DFT results

## chalcopyrite lithium indium telluride
HSE06 results
calculated largest eigenvalue gap in the neighborhood of the Fermi level: 2.330 eV
calculated highest occupied to lowest unoccupied eigenvalue gap: 2.330 eV
experiment: band gap 1.46 eV (chalcopyrite)